Calculated properties

zinc-blende cadmium telluride, defect pair of a Cd monovacancy and H in an interstitial position; HSE06; net spin moment (charge +1) 0 μB; net spin moment (charge -1) 0 μB
Co<sub>2</sub>MnGe<sub>0.5</sub>Ga<sub>0.5</sub> (space group Fm-3m), random alloy; r2SCAN; volume 11.4 Å³ per atom
monoclinic hafnium oxide (space group P2<sub>1</sub>/c), defect pair of a F-on-O substitution and a Hf monovacancy; HSE06 (remark: shallow levels aren't counted); lowest stable charge -3 e
barium manganese arsenide (space group I4/mmm), (103) face, terminated by Mn over As; r2SCAN; tensile surface stress averaged over directions 0.6 N/m